formula	case	theory	q_Bader(ads) [e]	adsorption-induced work function change [eV]	highest adsorbate normal-mode frequency (harmonic approximation) [cm⁻¹]
N₂H₄ on the DMBD-covered Ru(0001) surface (1.3 DMBD nm⁻²)	1.59 nm² cell, dmbd: 2,3-dimethylbutadiene	rev-vdW-DF2	0.14	-0.57	3342